Calculated properties

When the initial uptake of bis(N,N'-diisopropylacetamidinato)manganese with no inhibitor on pristine TiN(100) against an amorphous SiO2 surface carrying 4.1 OH groups per nm² (precursor supplied at 10 Pa) is calculated with transition-state theory on optB88-vdW//r2SCAN+rVV10 (no better than guessing on published processes) (remark: r2SCAN+rVV10 missed its lab check on sticking probabilities; first steps on ideal surfaces, not a film's selectivity; one patch of a glass that a learned potential made; the slab has a lower form; this approach missed its lab check on selectivity; uptake on SiO2 may be too high; uptake on TiN(100) may be too high), the log₁₀(r(TiN(100))/r(SiO2)), T = 150 °C is 0.0, the log₁₀(r(TiN(100))/r(SiO2)), T = 250 °C is 0.0 and the log₁₀(r(TiN(100))/r(SiO2)), T = 350 °C is 0.0.